First-principles data

- PuAcCs2S4 (P2/m, monoclinic): r²SCAN+rVV10 shifted to the HSE06 gap refractive index at 589 nm (nearly perpendicular to the ab plane) 2.08, refractive index at 589 nm (at 4° from a) 2.20, refractive index at 589 nm (along b) 2.24